The reaction O-H* + Zr(NMe2)4 → O-Zr(NMe2)3* + HNMe2 (Zr(NMe2)4 = tetrakis(dimethylamido)zirconium) at a full inhibitor layer of acetic acid (bound by AcOH + OH* → C2H3O2* + H2O; 3.4 per nm²) on amorphous SiO<sub>2</sub> with 4.1 OH per 100 Å² of surface (supercell area 1.45 nm², p<sub>gas</sub> = 10 Pa) was studied in transition-state theory on ωB97M-V//r2SCAN+rVV10 (remark: not checked against measurements; from a constrained structure, not a true saddle; one patch of a glass that a learned potential made; the slab has a lower form; with estimated vibrations), where its log10 of the site-normalized net reaction rate in s⁻¹ at 150 °C, with competing channels neglected equals -5.5, its log10 of the site-normalized net reaction rate in s⁻¹ at 250 °C, with competing channels neglected equals -5.4 and its log10 of the site-normalized net reaction rate in s⁻¹ at 350 °C, with competing channels neglected equals -5.4.

Within B2GP-PLYP-D3(BJ)//ωB97X-D3(BJ), the gas-phase dissociative electron attachment e⁻ + AlMe2 → AlMe + CH3⁻ (remark: not checked against measurements) is found to have a thermodynamic threshold energy at 0 K of 1.90 eV.

Within rev-vdW-DF2, subsurface interstitial F under the Ir(111) surface (1.7 F atoms/nm², most stable site 2.15 to 4.3 Å deep) is found to have a h_F above the clean-surface top atomic plane of -3.49 angstrom, a nearest-neighbor F–Ir distance of 1.99 angstrom and a QTAIM charge of F of -0.62 e.

The reaction Cl* + Si2H6 → H* + SiH2(SiH3)Cl on (2×1)-reconstructed Si<sub>0.5</sub>Ge<sub>0.5</sub>(100) with each dimer atom capped by one Cl (1.22 nm² surface unit cell) was studied in ωB97M-V//r2SCAN+rVV10 (remark: r2SCAN+rVV10 missed its lab check on barriers; a lower path may exist; one random arrangement of the alloy), where its ΔE‡ relative to the separated reactants equals 1.23 eV.

S on the O site (S<sub>O</sub>) in bixbyite In<sub>2</sub>O<sub>3</sub> (charge +3, spin 1/2, about C1 symmetry, nucleus: S with 1 O at 1.59 Å and 3 In at 2.51 to 2.63 Å, part of the defect and with the most spin) was studied in PBEsol on HSE06 geometries (remark: this charge is never the stable one), where its ³³S NQCC equals 39.7 MHz and its net unpaired spin inside the atomic Voronoi polyhedron equals 0.357 electrons.

Within ωB97M-V//ωB97X-D3(BJ), electron-impact dissociative attachment of SeOF gas forming SeF and O⁻ (remark: not checked against measurements) is found to have a thermodynamic threshold energy at 0 K of 2.79 eV.

an intermediate complex in the gas-phase addition reaction of MoOCl<sub>3</sub> with BH<sub>3</sub> giving MoH(BH<sub>2</sub>O)Cl<sub>3</sub> (doublet, with both the old and the new bonds) was studied in ωB97X-D3(BJ), where its molar entropy at 298 K and 1 bar referenced to the isolated reactants equals -155.5 J/(mol K), its r_Mo–B (extra reactant–reactant bond) equals 2.40 angstrom, its Mo–B Mayer BO (additional inter-reactant bond) equals 0.24, its q<sub>Hirshfeld</sub> (first reactant fragment) equals 0.15 e and its net unpaired spin population on the atoms from the first reactant equals 0.99.

Within r2SCAN-D4//ωB97X-D3(BJ), the gas-phase dissociative ionization e⁻ + ZrCl2(OMe) → ZrCl2⁺ + OCH3 + 2 e⁻ (remark: not checked against measurements) is found to have a thermodynamic threshold energy at 0 K of 12.29 eV.

The reaction Na-O + H2O → Na-OH + H-O of one molecule with one Na-O bond in Na<sub>2</sub>Si<sub>2</sub>O<sub>5</sub> with an amorphous structure (at one 2.2 Å bond picked for a low transition state and for a low product, with the attacked Na bonded to 3 O, and the leaving O to 1 Si and 2 Na at angles of 87° and 145° to the bond) was studied in transition-state theory on r2SCAN+rVV10 (remark: not checked against measurements; a learned potential made the glass; other bonds change too; rough, as the saddle's unstable mode wasn't resolved; the product is barely a minimum; no tunnelling or back reaction), where its log₁₀ A (pre-exponential factor A in s⁻¹, with zero-point correction, 25 °C) equals 12.5, its log₁₀ A (pre-exponential factor A in s⁻¹, with zero-point correction, 400 °C) equals 12.6 and its log₁₀ A (pre-exponential factor A in s⁻¹, with zero-point correction, 900 °C) equals 12.7.

A Hf atom (in HfI3; bonded to 3 I, and to 3 O of the surface) of reacted HfI4 (split into HfI3 (on Al and O) and I (on Al)) on clean α-Al<sub>2</sub>O<sub>3</sub>(0001) slab (coverage = 0.73/nm2) was studied in HSE06 ΔSCF on r2SCAN+rVV10 geometries (remark: not checked against measurements; other products may be lower; less sure, as electrons probably drifted into a level that the hole pulls down; less sure for a transition metal in a compound), where its ΔBE(Hf 4f7/2) vs. gas-phase HfI<sub>4</sub> (reference Hf bonded to 4 I) equals -0.46 eV.

Within r2SCAN+rVV10, an F atom (bonded to Si of the surface; one of 3 alike) of reacted SF6 (split into F3S (on Si) and 3 × F (on Si)) on clean Si(100)-p(2×2) with buckled dimers (coverage = 0.85/nm2) (remark: other products may be lower) is found to have an adsorbate–substrate bond distance d(F–Si) of 1.60 angstrom and a height above the topmost non-hydrogen atom of the adsorbate-free surface of 1.2 angstrom.

the gas-phase dissociative ionization e⁻ + AsH2(NEtMe) → AsH(NEtMe) + H⁺ + 2 e⁻ was studied in B2GP-PLYP-D3(BJ)//ωB97X-D3(BJ) (remark: not checked against measurements), where its thermodynamic threshold energy at 0 K equals 16.31 eV.